DFT results

Calculations on La2BaO4 [P63/mmc, #194] with r2SCAN yield a density of 6.38 g/cm³, an energy above competing phases of 27 meV/atom and a cohesive energy of 6.44 eV/atom.
With PBE, we obtain for Fe2TbSi2 [I4/mmm, #139] (remark: 4f levels left out) a calculated band gap of 0.00 eV.
With r2SCAN+rVV10, we obtain for Ta3As2Te2 [R3m, #160] a volume of 21.2 Å³ per atom.
Calculations on CsCr2F6 [Imma] with r2SCAN+U yield a volume of 16.1 Å³ per atom.
Calculations on MnAlSiO5 [Pnnm] with r2SCAN+U yield a density of 3.43 g/cm³ and an energy above competing phases of -10 meV/atom.
Calculations on Pd2SmAs2 [I4/mmm, #139] with r2SCAN yield a density of 9.07 g/cm³, an energy above competing phases of 55 meV/atom and a states at Fermi level of 0.27 per eV per atom.
With r2SCAN, we obtain for VFeMnO4 [Imma, #74] a density of 5.01 g/cm³, an energy above competing phases of -11 meV/atom, a cohesive energy of 5.56 eV/atom and a states at Fermi level of 0.32 per eV per atom.
With r2SCAN, we obtain for Hf2NiPt [P21/m] a density of 14.58 g/cm³, an energy above competing phases of 5 meV/atom, a cohesive energy of 6.62 eV/atom and a states at Fermi level of 0.52 per eV per atom.
Calculations on Ga3Be4Mn9 [P4/mmm, #123] with r2SCAN yield a net magnetic moment of 1.21 μB per atom.
Calculations on Hf7Ti3O20 [P2/c] with HSE06 yield a calculated band gap of 5.17 eV.
Calculations on Cs3N3Te [Cm, #8] with r2SCAN yield a net magnetic moment of 0.00 μB per atom.
With r2SCAN+rVV10, we obtain for Cr2BaRb2O8 [R-3m, #166] a bulk modulus of 46 GPa.
Calculations on Fe2Mn2CrB5 [Cmcm, #63] with PBE yield a net magnetic moment of 0.74 μB per atom.
With r2SCAN, we obtain for TlZn2Pd6Ni [P4/nmm, #129] a shear modulus of 45 GPa and a Young's modulus of 124 GPa.
With r2SCAN+rVV10, we obtain for Sc2Sr3O5I2 [I4/mmm, #139] a formation energy of -3.18 eV per atom.
Calculations on PbSbO2I [C2/m, #12] (without spin polarization) with vdW-DF-cx yield a density of 7.55 g/cm³.